First-principles data

Calculations on Ca3Sn2O7 (I4/mmm) with PBEsol yield a calculated bandgap of 2.37 eV. With r2SCAN, we obtain for Cs2U2O7 (C2/m) (+0.75% biaxial strain in the (001) plane) a calculated bandgap of 1.94 eV. With r2SCAN+rVV10, we obtain for Au5Ba (P6/mmm, No. 191) a calculated bandgap of 0.00 eV. As measured, it has a band gap of 0 eV (a metal, no gap). With HISS+SOC, we obtain for In8Rh4Ni2SrBa (P2/m, No. 10) (same cell size and shape as BaSrIr2Rh4In8) a calculated bandgap of 0.00 eV.